With DFT-r2SCAN, we obtain for Zn2MnPI3 [Pmm2] a density of 4.63 g/cm³, an energy above competing phases of 20 meV/atom and a cohesive energy of 2.51 eV/atom.

With DFT-PBE, we obtain for BiSbO3 [Imma] a density of 6.58 g/cm³, an energy above competing phases of 24 meV/atom and a cohesive energy of 4.13 eV/atom.

With DFT-r2SCAN, we obtain for Li2NiTiO4 [Imma] a density of 4.37 g/cm³, an energy above competing phases of 41 meV/atom and a cohesive energy of 5.39 eV/atom.

Calculations on Eu3AuO6 [P-1] with DFT-r2SCAN yield a density of 8.72 g/cm³, an energy above competing phases of -18 meV/atom and a cohesive energy of 5.17 eV/atom.

With DFT-PBEsol, we obtain for NbFe2Al7 [Amm2] a density of 4.66 g/cm³ and a states at Fermi level of 0.23 per eV per atom.

With DFT-r2SCAN, we obtain for VGeAs [P21/m] (NM calculation) a density of 6.97 g/cm³, a cohesive energy of 4.02 eV/atom and a states at Fermi level of 0.396 per eV per atom.

In the lab, SnHPO4 (P21/c) shows a density of 4 g/cm³. Calculations on SnHPO4 [P21/c] with r2SCAN+rVV10 yield a density of 4.06 g/cm³, an energy above competing phases of -22 meV/atom and a cohesive energy of 4.87 eV/atom.

With DFT-r2SCAN, we obtain for Ba4Pa2O9 [C2] (NM calculation) a density of 7.01 g/cm³ and a cohesive energy of 6.57 eV/atom.

Calculations on B2CO5 [C2] (NM calculation) with DFT-PBE yield a density of 2.07 g/cm³ and a cohesive energy of 6.30 eV/atom.

When Rb2CrO4 (Pnma) is measured, the density is 3.52 g/cm³. Calculations on Rb2CrO4 [Pnma] with DFT-r2SCAN yield a density of 3.68 g/cm³, an energy above competing phases of -193 meV/atom and a cohesive energy of 4.48 eV/atom.

With r2SCAN+U, we obtain for Rb2MnV2O7 [P42/mnm] a density of 3.35 g/cm³ and an energy above competing phases of -13 meV/atom.

Calculations on Ba2Mg(BO3)2 [R-3m] with DFT-r2SCAN yield a density of 5.05 g/cm³, an energy above competing phases of -41 meV/atom and a cohesive energy of 6.22 eV/atom.

Calculations on HoAu7 [Fm-3m] with vdW-DF3-opt2 yield a density of 17.38 g/cm³, an energy above competing phases of 118 meV/atom and a states at Fermi level of 0.25 per eV per atom.

Calculations on Ca2CoFeO6 [P21/c] with r2SCAN+U yield a density of 4.55 g/cm³, an energy above competing phases of 38 meV/atom and a states at Fermi level of 0.02 per eV per atom.

Calculations on Cs2PbNiBr6 [P-6m2] with DFT-r2SCAN yield a density of 4.60 g/cm³, an energy above competing phases of 32 meV/atom and a cohesive energy of 3.04 eV/atom.

With DFT-r2SCAN, we obtain for EuIrSi2 [Cmcm] a density of 8.82 g/cm³, an energy above competing phases of 9 meV/atom, a cohesive energy of 5.53 eV/atom and a states at Fermi level of 0.73 per eV per atom.